{"formula": "the reaction H2O* → OH* + H* on Rh(111) precovered with 7.9 O per nm²", "case": "1.01 nm² cell", "xc": "r2SCAN+rVV10//rev-vdW-DF2", "remark": "not checked against measurements; the layer rearranges into a higher form than its reference, and a lower one may exist; the search may have missed a lower arrangement of the layer; the slab's lower magnetic state isn't used", "reaction energy at infinite separation of the adsorbed species [eV]": 0.88}
{"formula": "amorphous Si3N4 with 4.3 NH2 and 4.3 NH per nm²", "case": "reaction [C2H3O2]* + Mo(PhEt)2 → [C2H3O2]Mo(PhEt)* + PhEt (Mo(PhEt)2 = bis(ethylbenzene)molybdenum) at a full inhibitor layer of acetic acid (bound by AcOH + NH2* → C2H3O2* + NH3; 4.3 per nm²), less one molecule per cell,, 1.16 nm² cell", "xc": "optB88-vdW//r2SCAN+rVV10", "remark": "not checked against measurements; its edge-sharing tetrahedra may be unusually reactive; one patch of a glass that a learned potential made; the slab has a lower form", "reaction energy to the fully separated products, referenced to the separated reactants [eV]": 0.21}
{"formula": "the reaction Ru(CH2CHCHCH2)* + O* → Ru(CH2CHCCH2)* + OH* on Ru(10-15)", "xc": "r2SCAN+rVV10//rev-vdW-DF2", "remark": "this method puts whole depositions too far uphill", "reaction energy at infinite separation of the adsorbed species [eV]": 0.52}
{"formula": "dissociation of adsorbed H₂ into 2 adsorbed H atoms on Mo(110) at a Cl precoverage of 5.3 nm⁻²", "case": "periodic surface cell of 1.12 square nanometres", "xc": "r2SCAN+rVV10//rev-vdW-DF2", "remark": "not checked against measurements", "reaction energy at infinite separation of the adsorbed species [eV]": -1.12}